First-principles data

1. Ca1 Pd1 Si2 (Cmcm): r2SCAN meta-GGA electrons per atom (filled shells, Pd 4d) 9.3, band centre from the Fermi level (filled shells, Pd 4d) -4.26 eV, electrons per atom (filled shells, Si 3p) 3.1, band centre from the Fermi level (filled shells, Si 3p) -3.35 eV
2. C4 O1 Ti5 (R-3m): r2SCAN meta-GGA elastic constant (C11) 496 GPa, elastic constant (C12) 119 GPa, elastic constant (C13) 134 GPa, elastic constant (C33) 463 GPa, elastic constant (C44) 156 GPa, elastic constant (C14) -3.3 GPa
3. Ag1 Br5 Na4 (Immm): r2SCAN+rVV10 shifted to the HSE06 gap onset of direct absorption at 1 per μm 5.00 eV, calculated onset above band gap 1.24 eV, onset of direct absorption at 10 per μm 5.15 eV, direct absorption at 589 nm 0.00 per μm, efficiency of an ideal solar cell 0.5 μm thick by direct absorption 0.0 %
4. PdAg4Au4 (I4/mmm): r2SCAN meta-GGA states at the Fermi level per eV per atom of its element (Pd 4d) 0.19, states at the Fermi level per eV per atom of its element (Ag 4d) 0.044, states at the Fermi level per eV per atom of its element (Au 5d) 0.071
5. La3Ge2S8I (C2/c): r2SCAN+rVV10 field gradient Vzz (Ge) -2.30 ×10²¹ V/m², field gradient's asymmetry (Ge) 0.49, quadrupole coupling size (Ge) 10.9 MHz, highest NQR line (Ge) 1.78 MHz, field gradient Vzz (I) -18.3 ×10²¹ V/m², field gradient's asymmetry (I) 0.48
6. Ag1 Ga2 La1 (Cmcm): r2SCAN meta-GGA mean Bader basin volume (La) 22.6 Å³, mean Bader basin volume (Ag) 22.1 Å³, mean Bader basin volume (Ga) 20.5 Å³
7. Ba1 Bi1 Cu2 Sb1 (P4/nmm): r2SCAN+rVV10 field gradient Vzz (Ba) 3.32 ×10²¹ V/m², field gradient's asymmetry (Ba) 0.00, quadrupole coupling size (Ba) 18.9 MHz, highest NQR line (Ba) 9.47 MHz, field gradient Vzz (Bi) -65.4 ×10²¹ V/m², field gradient's asymmetry (Bi) 0.00
8. CsMnCl3 (caesium manganese chloride) (R-3m): r2SCAN+U+rVV10 gap slope with pressure -48.4 meV/GPa, calculated gap slope with log volume 1.19 eV, calculated least direct gap slope with log volume 1.19 eV, log moment slope with log volume 0.07, hydrostatic bulk modulus 24.6 GPa
9. HfFe2P2 (P21/m): r2SCAN meta-GGA volume 13 Å³/atom
10. Ag1 Al3 Ge2 Sc3 (P-62m): r2SCAN meta-GGA elastic constant (C11) 155 GPa, elastic constant (C12) 71.9 GPa, elastic constant (C13) 64.4 GPa, elastic constant (C33) 173 GPa, elastic constant (C44) 73.1 GPa
11. B2 PdCu: r2SCAN meta-GGA interband ε2 (0.5 eV) 23, interband ε2 (0.75 eV) 28, interband ε2 (1 eV) 22, interband ε2 (1.25 eV) 18, interband ε2 (1.5 eV) 24, interband ε2 (2 eV) 19
12. Fe1 Ni3 Se4 (P-43m): r2SCAN meta-GGA magnetisation 0.008 T, spin polarisation at Fermi level 75 %